Calculated properties

Crystal & Space group & Case & Theory & Remark & Result & experiment \\
\hline
orthorhombic Ni$_4$GeSi & Pmn2$_1$ & (010) surface plane, 5.0 Å thin film & DFT-PBEsol & - & average nearest-neighbor distance 2.284 angstrom; height difference between the highest and lowest nuclei in the film 4.253 angstrom; minimum nearest-neighbour distance 2.189 angstrom & - \\
VSnS4 & C2/m & - & PET-OMat-S (machine-learned potential) & doubtful: it includes the strain energy of another functional's geometry & formation enthalpy -0.50 eV/atom & - \\
trigonal In$_2$SeS & P$\bar{3}$m1 & - & DFT (LDA) & - & cell volume per atom 27.0 Å3/atom & - \\
rock-salt ScN & Fm-3m & (001) surface, 6.8 Å film & DFT-PBE & - & electron affinity (EA) 3.32 eV & - \\
rhombohedral Cd$_2$Hg$_2$ZnTe$_5$ & R3m & - & DFT-PBEsol & - & calculated energy gap between occupied and unoccupied states 0.000 eV & - \\
CoPt2Ni & Cmmm & - & MACE-MPA-0 (machine-learned potential) & - & Voigt–Reuss–Hill shear modulus 95.84 GPa; Hill-averaged Young's modulus 252.2 GPa; ν$_{VRH}$ 0.316 & - \\
KF & - & (001) film, about 14 Å thick, with Rb for the outermost K & HSE06@PBE & - & calculated bandgap 6.55 eV & - \\
Hf$_3$Se$_5$S & - & ultrathin sheet & DFT (r2SCAN) & - & cell length a 6.485 angstrom; vertical distance between the top and bottom atoms 3.122 angstrom & - \\
body-centered cubic molybdenum & - & (110) surface plane, 8.9 Å thin film & DFT-PBE & - & average nearest-neighbor distance 2.659 angstrom; height difference between the highest and lowest nuclei in the film 6.531 angstrom; minimum nearest-neighbour distance 2.659 angstrom & - \\
SiGe & Cm & (010) surface, 3.9 Å film, hydrogen-capped & DFT-PBEsol & - & electron affinity (EA) 3.02 eV & - \\
HfZr2TiO8 & I-4 & Ta substituting for Ti, 1 in 4 & DFT-PBEsol & - & cell length a 5.023 angstrom; lattice parameter c 10.34 angstrom; mean dopant–neighbour distance over the 4 closest atoms 1.904 angstrom; relative change in volume per atom 0.264 % & - \\
CoAgAl2 & P4/mmm & (110) surface, 4.1 Å film & DFT (LDA) & - & electron work function 4.71 eV & - \\
Ca2Pb3Sn2Sb & P-4m2 & - & PET-OMat-S (machine-learned potential) & - & cell volume per atom 29.2 Å3/atom & - \\
monoclinic NaSb & P2$_1$/c & - & HSE06@PBE & - & calculated bandgap 0.89 eV & band gap 0.8 eV (monoclinic, approximate) \\
monoclinic FeNiB$_2$ & P2$_1$/m & (010) surface plane, 7.5 Å thin film & DFT-PBE & doubtful: the gap is so narrow that the bands may be crossed or inverted & calculated smallest valence-to-conduction band gap at the same k-point 0.126 eV & - \\
orthorhombic Ga$_3$Al$_2$P$_4$As & Imm2 & (100) surface plane, 5.9 Å thin film & HSE06@PBE & - & electron affinity (EA) 4.78 eV & - \\